Calculated properties

At the r²SCAN+rVV10 level, AlSi2Te6 (space group C2/c) shows a Fermi-level density of states of 0.29 per eV per atom.
At the r2SCAN level, SrMg9Ga3 (space group C2/m) shows a Fermi-level density of states of 0.38 per eV per atom.
At the r2SCAN level, Ta₄NiSi (space group I422) shows a Fermi-level density of states of 0.46 per eV per atom.
According to r2SCAN, Ca₆Mg₇ (space group R3̄m) has a Fermi-level density of states of 0.77 per eV per atom.
According to r2SCAN, Sc₃OsZn₂ (space group Cmmm) has a Fermi-level density of states of 0.40 per eV per atom.
According to r2SCAN, DyPtSn (space group P6̄2m) has a Fermi-level density of states of 0.29 per eV per atom.
At the r2SCAN level, Ba₁₂Au₅In (space group Immm) shows a Fermi-level density of states of 0.72 per eV per atom.
At the r2SCAN level, Sc₃TeSe (space group P2₁/m) shows a Fermi-level density of states of 0.60 per eV per atom.